DFT results

FeAsS (space group P21/c), (001) surface, 5.2 Å film; DFT (LDA) (remark: doubtful); mean distance to the nearest neighbour: 2.159 Å; distance between the film's outermost nuclei: 3.316 Å; shortest distance between two atoms: 2.101 Å
B2 YRh (space group Pm-3m), (110) slab, 9.6 Å thick; DFT-PBEsol; mean distance to the nearest neighbour: 2.834 Å; distance between the film's outermost nuclei: 7.325 Å; shortest distance between two atoms: 2.763 Å